Calculated properties

[transition-state theory on rev-vdW-DF2//r2SCAN+rVV10] clean Mo(110) surface, reaction AlEt3 → C6H14Al* + H* (by C-H scission; AlEt3 = triethylaluminium), 10 Pa gas pressure, 1.12 nm² cell (remark: this method missed its lab check on sticking probabilities; a lower path may exist; with estimated vibrations): log10(net TOF / s⁻¹) at 150 °C, without competing reactions = 4.4, log10(net TOF / s⁻¹) at 250 °C, without competing reactions = 4.3, log10(net TOF / s⁻¹) at 350 °C, without competing reactions = 4.3, log10(net TOF / s⁻¹) at 450 °C, without competing reactions = 4.3
[r2SCAN with half a core hole] amorphous InGaZnO4 generated with a cooling rate of 3 K/ps, O atom (of a hydroxyl; neighbours In at 2.11 Å (which has 6 O), In at 2.14 Å (6 O); H at 0.980 Å; 0.98 Å from the defect) at interstitial H (charge +1; as a hydroxyl; nearest metals In at 2.6 Å, Zn at 2.6 Å, In at 2.6 Å, Ga at 2.7 Å and Zn at 2.9 Å) (remark: such values missed their lab check; a learned potential made the glass; includes a lasting rearrangement of the glass): shift in the O K-edge absorption threshold with respect to the same atom without the defect = 1.80 eV, O K-edge XAS spectral centroid relative to that of the same atom in the absence of the defect = 1.46 eV
[HSE] one Cl atom replacing one O atom in amorphous In-Ga-Zn oxide (In:Ga:Zn atomic ratio 2:1:1), O site originally coordinated by two Zn at 1.99 and 2.02 Å and two In at 2.15 and 2.17 Å (remark: a learned potential made the glass; not checked against measurements; one site in one model; includes a lasting rearrangement of the glass): (+1/−1) CTL below the CBM = -0.37 eV
[transition-state theory on optB88-vdW//r2SCAN+rVV10] OH-terminated amorphous SiO2 (4.1 OH nm⁻²), reaction O-H* + Hf(NEtMe)4 → O-Hf(NEtMe)3* + HNEtMe (Hf(NEtMe)4 = tetrakis(ethylmethylamido)hafnium) at a full inhibitor layer of trimethoxy(propyl)silane (bound by Si(nPr)(OMe)3 + H* → SiC5H13O2* + CH4O; 2.8 per nm²), less one molecule per cell,, 10 Pa gas pressure, 1.45 nm² cell (remark: not checked against measurements; crowded by its periodic images; from a constrained structure, not a true saddle; one patch of a glass that a learned potential made; the slab has a lower form; with estimated vibrations): log10(net TOF / s⁻¹) at 150 °C, without competing reactions = 4.1, log10(net TOF / s⁻¹) at 250 °C, without competing reactions = 4.0, log10(net TOF / s⁻¹) at 350 °C, without competing reactions = 2.9
[r2SCAN ΔSCF] wurtzite AlN [P63mc], point defect Zr_Al, charge +1, atom: Al with 4 N at 1.88 to 1.96 Å, 4.9 Å from the defect (remark: such values missed their lab check, which had only other elements): Al 2p core-level shift (CLS) referenced to the ideal bulk crystal = 0.58 eV, initial-state contribution to the Al 2p core-level shift relative to the perfect crystal = 0.61 eV, ΔE_B(Al 2p) due to final-state effects (vs. the pristine host) = -0.03 eV
[transition-state theory on rev-vdW-DF2//r2SCAN+rVV10] OH-terminated amorphous Al2O3 (7.2 OH nm⁻²), reaction MoO2Br2 → MoO2Br* + Br* at a full inhibitor layer of acetylacetone (enol) (bound by Hacac + OH* → C5H7O2* + H2O; 3.6 per nm²), less one molecule per cell,, 10 Pa gas pressure, 1.11 nm² cell (remark: not checked against measurements; from a constrained structure, not a true saddle; one patch of a glass that a learned potential made; the slab has a lower form; with estimated vibrations): log10 of the surface reaction rate constant relative to the adsorbed state, k in s⁻¹, T = 400 °C = 4.9
[LAK + Boltzmann transport with a constant mean free path] Rh7B3 [P63mc], r2SCAN-optimized geometry (remark: not checked against measurements): orbital magnetoresistance with the field perpendicular to the current (three-axis average, field × mean free path = 100 T nm) = 3.7 %, orbital magnetoresistance with the field perpendicular to the current (three-axis average, field × mean free path = 1000 T nm) = 59 %, orbital Δρ_∥/ρ_0 averaged over three axes at Bℓ = 100 T·nm = 1.0 %, orbital Δρ_∥/ρ_0 averaged over three axes at Bℓ = 1000 T·nm = 13 %
[r²SCAN] amorphous ternary oxide containing gallium and zinc in a mole ratio of 5 to 1, Zn atom (bonded to 5 O; 3.93 Å from the defect) at interstitial H (charge -1; as H on metal; nearest metals Ga at 1.6 Å, Ga at 2.4 Å, Ga at 2.9 Å, Ga at 3.0 Å and Zn at 3.1 Å) (remark: not checked against measurements; a learned potential made the glass; usually not the lowest form at this charge; without the cell's charged background, about 0.2 eV higher per unit of positive charge; with the core hole its sign may differ): initial-state Zn 1s core-level shift (CLS) from the mean Zn binding energy in the defect-free film = -0.44 eV, initial-state Zn 1s core-level binding energy shift relative to the same atom in the defect-free structure = -0.46 eV
[r2SCAN+rVV10] 2H-WS2 [P63/mmc], point defect Co_W: net atomic charge of Co from Bader analysis, defect charge state -2 = 0.91 e
[ωB97M-V//ωB97X-D3(BJ)] gaseous GeH2(OMe), name: dihydrido(methoxo)germanium: positive-ion energy change on relaxing from the neutral's geometry = -1.07 eV, E(anion//anion) − E(anion//neutral) = -0.76 eV
[r2SCAN-D4//ωB97X-D3(BJ)] the gas-phase dissociative electron attachment e⁻ + CuCl(thf) → Cu(thf) + Cl⁻, thf: tetrahydrofuran (remark: not checked against measurements): E_th (thermochemical, 0 K) = 1.36 eV
[ωB97M-V/SMD//B3LYP-D4 with 12 explicit outer waters plus a DLPNO-CCSD(T) correction found without them] acid dissociation [NbOF3(OH)(H2O)]⁻ ⇌ [NbOF3(OH)2]²⁻ + H⁺ in aqueous solution (remark: the same calculation in ωB97M-V/SMD missed its lab check; the method's mean absolute error on like measurements is 1.9 log units): pKa value at 25 °C = 7.3